Simulation summary

compound	symmetry	method	result
LaTiGe	I4/mmm, no. 139	r2SCAN	mean Bader atomic volume of lanthanum 26.1 Å³; mean Bader atomic volume of titanium 15.7 Å³; mean Bader atomic volume of germanium 30.1 Å³
Ba₄MnSb₃O₁₂	Im3̄m, no. 229	r2SCAN+U	mean Bader atomic volume of barium 22.0 Å³; mean Bader atomic volume of manganese 9.5 Å³; mean Bader atomic volume of antimony 9.8 Å³; mean Bader atomic volume of oxygen 13.3 Å³
FeRh6Ir5	Immm	r2SCAN	mean Bader atomic volume of iron 9.7 Å³; mean Bader atomic volume of rhodium 13.4 Å³; mean Bader atomic volume of iridium 15.2 Å³
La₃MnInS₇	P6₃, no. 173	r2SCAN	mean Bader atomic volume of lanthanum 21.0 Å³; mean Bader atomic volume of manganese 11.2 Å³; mean Bader atomic volume of indium 17.3 Å³; mean Bader atomic volume of sulfur 27.9 Å³
Zr₃Mn₂Fe	P4/mmm, no. 123	r2SCAN	mean Bader atomic volume of zirconium 16.5 Å³; mean Bader atomic volume of manganese 20.3 Å³; mean Bader atomic volume of iron 18.8 Å³
InP₅	Pmc2₁, no. 26	r2SCAN+rVV10	mean Bader atomic volume of indium 25.1 Å³; mean Bader atomic volume of phosphorus 20.5 Å³
EuNbO₄	C2/c, no. 15	r2SCAN	mean Bader atomic volume of europium 14.3 Å³; mean Bader atomic volume of niobium 9.7 Å³; mean Bader atomic volume of oxygen 13.2 Å³
Hf5S8	C2/m	r2SCAN	mean Bader atomic volume of hafnium 12.8 Å³; mean Bader atomic volume of sulfur 25.9 Å³